DFT results

Q: What does RPBE//rev-vdW-DF2 give for the reaction MoOF3* → MoF3* + O* on Mo(110) (remark: this method puts whole depositions too far uphill)?
A: The ΔE_rxn (species adsorbed separately) is -0.37 eV.

Q: What does RPBE//rev-vdW-DF2 give for the reaction CHCHCHCH* + O* → CHCHCHC* + OH* on Ru(0001) (remark: not checked against measurements)?
A: The ΔE_rxn (species adsorbed separately) is 0.32 eV.